Computed values

We ran HSE06 + SOC on holes in Sc$_2$Ba$_3$O$_5$S (space group P4/mmm, tetragonal) and found that its peak relaxation-time-normalized power factor at 300 K is 8.2 ×10¹⁰ W/(m K² s), its peak relaxation-time-normalized power factor at 600 K is 23 ×10¹⁰ W/(m K² s) and its peak relaxation-time-normalized power factor at 900 K is 34 ×10¹⁰ W/(m K² s).
We ran r2SCAN + SOC on holes in Cu$_2$BaF$_8$ (space group C2, monoclinic) (remark: The undoped crystal's own electrons and holes change the coefficient by 10 μV/K or more up to 10¹⁹ per cm³ at 900 K, and the second set's often at heavier doping and lower temperature too. Those values hang on the gap, and on giving electrons and holes the same relaxation time. r2SCAN usually makes a gap too narrow. HSE06 gives these bands a gap of 3.42 eV; The holes are so heavy that they may hop rather than move in bands, which the calculation assumes) and found that its peak relaxation-time-normalized power factor at 300 K is 13 ×10¹⁰ W/(m K² s), its peak relaxation-time-normalized power factor at 600 K is 16 ×10¹⁰ W/(m K² s) and its peak relaxation-time-normalized power factor at 900 K is 15 ×10¹⁰ W/(m K² s).
We ran r2SCAN on polar orthorhombic HfO$_2$ (space group Pca2$_1$, orthorhombic) and found that its average total dielectric constant (electronic + ionic) is 21.1, its average polar phonon energy is 76 meV and its mean phonon frequency is 46 meV. In experiments on HfO2 (orthorhombic ferroelectric, Pca21), the static permittivity is 30 (approximate value, polycrystalline film).
When ScY$_3$O$_6$ (space group Cmc2$_1$, orthorhombic) is calculated with r2SCAN, the vibrational free energy F$_{vib}$ at T = 50 K is 61 meV/atom, the vibrational free energy F$_{vib}$ at T = 100 K is 60 meV/atom, the vibrational free energy F$_{vib}$ at T = 200 K is 51 meV/atom, the vibrational free energy F$_{vib}$ at T = 298 K is 35 meV/atom, the vibrational free energy F$_{vib}$ at T = 600 K is -53 meV/atom and the vibrational free energy F$_{vib}$ at T = 1000 K is -225 meV/atom.
We ran r2SCAN on IrLa$_3$O$_7$ (space group Cmcm, orthorhombic) (remark: has imaginary modes; without LO-TO splitting) and found that its maximum zone-center phonon frequency (no LO-TO splitting) is 656 cm^-1.
When Zn2Fe3RhO8 (space group R-3m) is calculated with HSE06, the optical permittivity ε$_{opt}$ is 5.01, the optical index n is 2.24, the birefringence is 0.105, the R (below E$_g$) is 0.146 and the electronic polarisability is 20.7 Å³ per formula unit.
When holes in Cu$_2$Ba$_2$S$_3$ (space group C2/m, monoclinic) is calculated with HSE06 + SOC, the Seebeck coefficient (1e+18 cm⁻³ doping, 600 K) is 683 μV K⁻¹, the Seebeck coefficient (1e+19 cm⁻³ doping, 600 K) is 485 μV K⁻¹, the Seebeck coefficient (1e+20 cm⁻³ doping, 600 K) is 290 μV K⁻¹ and the Seebeck coefficient (1e+21 cm⁻³ doping, 600 K) is 126 μV K⁻¹.
We ran r2SCAN on RuSeS (space group P2$_1$3, cubic) and found that its frequency of the most intense Raman mode is 336 cm^-1, its percent area of the most intense Raman band is 57, its Raman scattering efficiency S of the strongest mode is 12000 ×10⁻⁹ per cm per sr, its total Raman scattering efficiency is 21000 ×10⁻⁹ per cm per sr and its mean optical dielectric constant is 15.48.
We ran HSE06 + SOC on electrons in chalcopyrite GaInSb$_2$ and found that its highest power factor normalised by the relaxation time at 300 K with a Seebeck coefficient of magnitude no less than 100 microvolts per K is 0.60 ×10¹⁰ W/(m K² s).
We ran r2SCAN on Rh$_2$MgBa$_3$O$_9$ (space group P6$_3$/mmc, hexagonal) (300 K) and found that its lattice heat conductivity is 3.8 W/(m·K), its isotope-pure lattice thermal conductivity (LTC) is 3.8 W/(m·K), its lattice contribution to the thermal conductivity with 100 nm grains is 2.7 W/(m·K), its lattice thermal diffusivity is 1.5 mm²/s, its constant-volume volumetric heat capacity ρc_v is 2.50 MJ/(m³ K) and its heat-capacity-weighted relative anharmonic linewidth (% of phonon frequency) is 1.7.
We ran HSE06 + SOC on holes in CsNbN2 (space group Fd-3m) and found that its Seebeck coefficient (1e+18 cm⁻³ doping, 900 K) is 735 μV K⁻¹, its Seebeck coefficient (1e+19 cm⁻³ doping, 900 K) is 537 μV K⁻¹, its Seebeck coefficient (1e+20 cm⁻³ doping, 900 K) is 338 μV K⁻¹ and its Seebeck coefficient (1e+21 cm⁻³ doping, 900 K) is 142 μV K⁻¹.
We ran r2SCAN + SOC on AlInAg$_2$Se$_4$ (space group I$\bar{4}$, tetragonal) (remark: The undoped crystal's own electrons and holes change the coefficient by 10 μV/K or more up to 10¹⁸ per cm³ at 900 K, and the second set's often at heavier doping and lower temperature too. Those values hang on the gap, and on giving electrons and holes the same relaxation time. r2SCAN usually makes a gap too narrow. HSE06 gives these bands a gap of 1.57 eV) and found that its S$_a$ (undoped, 600 K) is -683 μV K⁻¹, its S$_a$ (undoped, 900 K) is -461 μV K⁻¹, its undoped thermopower at 600 K with ∇T along c is -670 μV K⁻¹ and its undoped thermopower at 900 K with ∇T along c is -464 μV K⁻¹.